{"compound": "CsCu2VTe4", "space_group": "Ama2, no. 40", "method": "DFT (r2SCAN)", "D_calc [g/cm³]": 5.29, "energy relative to the most stable decomposition products [meV per atom]": -17, "atomization energy per atom [eV/atom]": 3.34}
{"compound": "corundum-type Mg4Ta2O9", "space_group": "P-3c1, no. 165", "method": "DFT (r2SCAN)", "D_calc [g/cm³]": 6.20, "energy relative to the most stable decomposition products [meV per atom]": -24, "atomization energy per atom [eV/atom]": 6.32}
{"compound": "G-phase Ti6Co7Al16", "method": "DFT (r2SCAN)", "D_calc [g/cm³]": 4.71, "energy relative to the most stable decomposition products [meV per atom]": 23, "atomization energy per atom [eV/atom]": 4.58, "electronic DOS g(E_F) [per eV per atom]": 0.62}
{"compound": "Mo4NiGe3", "space_group": "I4/mcm, no. 140", "method": "DFT (r2SCAN)", "D_calc [g/cm³]": 9.53, "energy relative to the most stable decomposition products [meV per atom]": 45, "atomization energy per atom [eV/atom]": 4.99, "electronic DOS g(E_F) [per eV per atom]": 0.50}